crystal, space group, case, method, remark, result
silicon monotelluride, R3m, -, r2SCAN+rVV10, -, theoretical density 5.22 g/cm³; decomposition energy (negative if stable) 316 meV atom⁻¹; energy of cohesion 3.43 eV/atom; D(EF) 0.03 per eV per atom
MgMo3S4 (100), P1, -, r²SCAN, may be polar, specific surface energy 0.67 J/m²
Nb2VC2, R-3m, -, r²SCAN, -, V/N 12.0 Å3/atom
PdAu2, P-3m1, -, r²SCAN, -, magnetic moment per atom 0.00 Bohr magnetons per atom
NdCo9Ga4, I4/mcm, "double counting: fixed, bands: r2scan, kelvin: 300", "r2SCAN+DMFT at 300 K with a fixed double counting, paramagnetic", 4f levels left out; 4f moments left out, "energy gap from paramagnetic DMFT 0.0 eV; DMFT long-time local moment along one axis in the paramagnetic state, maximum over sites 0.35 Bohr magnetons; largest equal-time local moment ⟨m_z²⟩^(1/2) from dynamical mean-field theory (DMFT) 1.50 Bohr magnetons"
TiMnFe4, P-3m1, -, r²SCAN, -, theoretical density 7.14 g/cm³; decomposition energy (negative if stable) 88 meV atom⁻¹; energy of cohesion 4.46 eV/atom; D(EF) 0.76 per eV per atom
InAlN2, Pmc21, (110) surface, r²SCAN, -, specific surface energy 1.73 J/m²
monoclinic Cr5Te8, C2/m, -, r²SCAN, -, theoretical density 6.32 g/cm³; decomposition energy (negative if stable) -2 meV atom⁻¹; energy of cohesion 3.18 eV/atom; D(EF) 0.30 per eV per atom
AgCu2SbTe4, I-42m, -, r2SCAN+rVV10, -, theoretical density 6.19 g/cm³; decomposition energy (negative if stable) 40 meV atom⁻¹; energy of cohesion 3.06 eV/atom; D(EF) 0.13 per eV per atom
Y2Co5B4, Fmmm, -, r²SCAN, -, magnetic moment per atom 0.04 Bohr magnetons per atom
HfMnFe4 (100), F-43m, -, r²SCAN, -, electron work function 4.18 eV
Ti10Sn3Sb3, P-62m, -, r2SCAN+DMFT at 600 K with a fixed double counting, -, magnetic-ion contribution to the states at the poorer edge of the DMFT gap (0 if there is no gap or a wide band sets it) 0.00 %